First-principles data

Task: estimate the rev-vdW-DF2 result for NH2NH on NH-precovered Rh(111) (4.0 NH/nm²) (lateral cell area: 1.01 nm²) (remark: this method missed its lab check on clean surfaces).
Answer: formation energy (against NH3(g) and H2(g)) 0.94 eV and change in adsorption energy from the clean surface (positive if weaker) 0.49 eV

Task: estimate the r²SCAN result for N on O's site in amorphous In-Ga oxide (In:Ga = 1:2) (at an O site originally bonded to Ga at 1.84 Å, Ga at 1.88 Å, In at 2.17 Å, Fermi level at the conduction band minimum, against ½N2 and ½O2) (remark: a learned potential made the glass; not checked against measurements, and a related check on crystals missed; one site in one model).
Answer: formation energy (charge -1) 4.04 eV

Task: estimate the HISS result for an undercoordinated Si site (three C neighbors, one dangling bond) to which O has been added near the boundary between SiO2 and the polar planes of 4H-SiC (0.8 Å into the 4H-SiC from its (0001) silicon-face interface with SiO2 (interface 1)) (remark: one site in one model; a metastable level in HSE06; a lower structure may be missing; the passivant also bonds to other atoms; the defect moves or rebonds away from this site; the same calculation in HSE06 missed its lab check).
Answer: transition level above valence band of 4H-SiC (+1/0) 1.06 eV

Task: estimate the r2SCAN+rVV10 result for a free-standing ZrO2 slab (parent phase: polar orthorhombic Pca21, orientation: (011), cation layers: 12) (polarized along c, with F⁻ adsorbates on the positive surface and fluorine substituted for oxygen on the negative, each at a coverage of 1 per 38 Å²) (remark: not checked against measurements).
Answer: effective coordination number in cation layer 1 (counted from the polarization's positive face) 5.5, effective coordination number in cation layer 2 (counted from the polarization's positive face) 6.5, effective coordination number in cation layer 3 (counted from the polarization's positive face) 6.8, effective coordination number in cation layer 4 (counted from the polarization's positive face) 6.7, effective coordination number in cation layer 5 (counted from the polarization's positive face) 6.7 and effective coordination number in cation layer 6 (counted from the polarization's positive face) 6.7

Q: What does transition-state theory on optB88-vdW//r2SCAN+rVV10 give for the reaction NH2* + BuPO3H2 → O2P(OH)Bu* + NH3 (BuPO3H2 = butylphosphonic acid) on AlN(0001) with 3/4 ML NH2 and 1/4 ML NH3 on the top-layer Al atoms (A = 1.00 nm², P = 10 Pa) (remark: r2SCAN+rVV10 missed its lab check on sticking probabilities; a higher saddle may lie on the way; the polar slab has an unscreened field; with estimated vibrations)?
A: The log10 of the rate constant of the reaction from the adsorbed state in s⁻¹ (250 °C) is -16.9.

Q: What does GGA-PBEsol give for an O vacancy in a sandwich of amorphous ZrO2 between TiN(001) electrodes (interface 1, 2.0 Å from the electrode's outermost plane, site bonded to 1 Ti and 3 Zr, 8.6×10¹³ /cm²) (remark: one site in one model)?
A: The number of Bader electrons that the electrode gains from the defect is 0.75.

Q: What does harmonic transition-state theory on r2SCAN+rVV10//rev-vdW-DF2 give for SiF2I(ads) → SiF2(ads) + I(ads) on Ni-terminated δ-Ni2Si(100) (axes b < a < c) (remark: the same calculation in rev-vdW-DF2 missed its lab check on barriers; a bond is so stretched that an adsorbate may be little more than its pieces)?
A: The log10 of the forward rate constant in s⁻¹ (200 °C) is 10.0, the log10 of the forward rate constant in s⁻¹ (300 °C) is 10.4 and the log10 of the forward rate constant in s⁻¹ (400 °C) is 10.8.

Q: What does RPBE//rev-vdW-DF2 give for CN overlayer on Ir(111) (lateral cell area: 1.03 nm²)?
A: The mean formation energy per adsorbate (1.0 per nm², against CH4(g), NH3(g) and H2(g)) is 2.95 eV, the mean formation energy per adsorbate (1.9 per nm², against CH4(g), NH3(g) and H2(g)) is 2.96 eV, the mean formation energy per adsorbate (3.9 per nm², against CH4(g), NH3(g) and H2(g)) is 3.02 eV, the mean formation energy per adsorbate (5.8 per nm², against CH4(g), NH3(g) and H2(g)) is 3.10 eV, the mean formation energy per adsorbate (6.8 per nm², against CH4(g), NH3(g) and H2(g)) is 3.15 eV and the mean formation energy per adsorbate (7.8 per nm², against CH4(g), NH3(g) and H2(g)) is 3.24 eV.

Task: estimate the ωB97M-V//ωB97X-D3(BJ) result for the removal of one chlorine atom from an isolated GeCl(OH)2 molecule to leave Ge(OH)2 (remark: not checked against measurements).
Answer: bond dissociation energy at 0 K 1.79 eV

Q: What does LDA give for wurtzite GaN with Zn on 16.7% of the cation sites and Ti on 16.7% of the cation sites ((0001) film at 0% biaxial strain, one quasi-random Ga32Zn8Ti8N48 cell) (remark: the same calculation in r2SCAN+rVV10 missed its lab check)?
A: The optical permittivity perpendicular to c is 6.66 and the optical permittivity along c is 6.97.

Task: estimate the r2SCAN+rVV10//rev-vdW-DF2 result for an atomic carbon overlayer on the silicon-terminated (210) face of HfSi (unit cell with b < c < a) (lateral cell area: 1.07 nm²) (remark: not checked against measurements; the surface itself rearranges; lies above a mixture of thinner and denser layers in rev-vdW-DF2).
Answer: mean formation energy per adsorbate (9.4 per nm², against CH4(g) and H2(g)) 2.36 eV

Task: estimate the rev-vdW-DF2 result for SiH2I adsorbed on Si-terminated C49-TiSi2(021) (axes a < c < b).
Answer: shortest bond from adsorbate Si to surface Si 2.30 Å, shortest bond from adsorbate Si to surface Ti 2.88 Å, shortest bond from adsorbate H to surface Ti 1.98 Å, longest Si-H bond length within the adsorbate 1.56 Å and Si-I bond length within the adsorbate 2.47 Å

Q: What does GGA-PBEsol give for Co substituting for Al at the CoAl(110)/Si-terminated 3C-SiC(111) coincidence interface (interface supercell with 8:11 surface cells, twist 12.4°, SiC strain components 3.1% and -3.3%, 1 antisite atom per 0.90 nm²) (remark: the same calculation in r2SCAN missed its lab check; an idealized interface, with no sites tried inside the SiC; the host has moments that may be an artifact; the interface was relaxed in a higher electronic state)?
A: The Rice-Wang change in the work of separation per antisite atom (negative if embrittling) (antisite atom on the CoAl fracture surface) is 0.33 eV.

Q: What does ωB97X-D3(BJ) give for gaseous GaClI (name: chloroiodogallium)?
A: The zero-point energy is 0.046 eV.

Q: What does a mean-field microkinetic model on rev-vdW-DF2 (worse than guessing on published processes) give for a thermal ALD recipe for Ru on Ru(0001) (pulse order: (EtC6H5)Ru(1,3-chd), CH3CH(CH3)OH) (doses: 10 Pa for 2 s then 100 Pa for 10 s, with 5 s purges, PhEt: ethylbenzene, chd: 1,3-cyclohexadiene) (remark: this model missed its lab check; the model has no sink for the precursor's carbon, so any that stays limits growth; no growth of Ru, with solid C favoured; that may be false, as this functional puts deposition too far uphill)?
A: The net Ru growth per cycle (100 °C) is 0.00 atoms/nm², the net Ru growth per cycle (200 °C) is 0.00 atoms/nm², the net Ru growth per cycle (300 °C) is 0.00 atoms/nm² and the net Ru growth per cycle (400 °C) is 0.00 atoms/nm².

Q: What does r2SCAN+rVV10 give for the reaction Si-O + H2O → Si-OH + H-O of one molecule with one Si-O bond in BPSG with an atomic ratio B:P:Si = 3:2:14 (modeled as Si28B6P4O75) (lowest among the bonds of this kind examined) (remark: this method missed its lab check on reaction energies; the glass is a bond-switching model)?
A: The reaction energy (from the free gas and the empty glass, negative if favourable) is -0.70 eV.